Computed values

Formula; Symmetry; expt.; Functional; Result
monoclinic WSeBr3; C2/m, monoclinic; -; r2SCAN+rVV10; "theoretical density 6.22 g/cm3; E_coh per atom 3.68 eV atom⁻¹"
K2Ge4O9; P63/m; K2Ge4O9 (phase not stated): density 4.12 g/cm³ (294.65 K); r2SCAN meta-GGA; "theoretical density 4.13 g/cm3; decomposition energy ΔEd (compound minus competing phases) 23 meV per atom; E_coh per atom 4.76 eV atom⁻¹"
orthorhombic CeTaO4; -; -; DFT (PBE); "maximum local magnetic moment 0.91 μ_B; magnetic polarization J 0.14 T; spin polarization ratio at the Fermi energy (absolute value) 95 %; lowest energy among non-FM spin configurations, referenced to FM 1 meV per magnetic atom"
OsCuAl3; P3m1; -; r2SCAN meta-GGA; magnetization M 0.0 μB/atom